First-principles data

crystal	symmetry	method	remark	formation enthalpy [eV atom⁻¹]
VLi2KO4	I-42m, No. 121	SOGGA11	doubtful: it relaxed to a cell whose proportions differ from the given one's by over 8%	-1.95
InAl4As3Bi2	Imm2, No. 44	HSE	doubtful: it includes the strain energy of another functional's geometry	-0.30
Cd2HgSTe2	C2, No. 5	GGA-PBEsol	-	-0.29
WNbTaSi6	Fmm2, No. 42	HSE	doubtful: it includes the strain energy of another functional's geometry	-0.44
Y2Cs2S3Te	P3m1, No. 156	rev-vdW-DF2	doubtful: it includes the strain energy of another functional's geometry	-1.86
CdNiNb	F-43m, No. 216	r²SCAN	-	0.25
Tl4H3F	I4/mmm, No. 139	HSE	-	-0.03
In2TaF8	C2/m, No. 12	HSE	doubtful: it includes the strain energy of another functional's geometry	-2.71